Calculations on silver atom replacing nickel at the Σ3 [1-10](111) symmetric tilt grain boundary in NiAl of CsCl type (substituting for Ni 1.2 Å from the boundary plane, one solute atom per 0.57 nm²) with r²SCAN (remark: not checked against measurements) yield a segregation energy E_seg (zero: solute substituting in bulk NiAl, negative: bound) of -0.32 eV.